First-principles data

PET-OMat-S (machine-learned potential) predicts that Ga5AlP3As3 (space group Cm) (+2% uniaxial strain along [100], other dimensions held) has an energy relative to the unstrained cell of 3.106 meV/atom and a uniaxial stress, positive in tension of 2.220 GPa. PET-OMat-S (machine-learned potential) predicts that Ti2MoAlC2 (space group P6_3mc) (remark: without LO-TO splitting) has a highest zone-center phonon frequency of 655 cm⁻¹.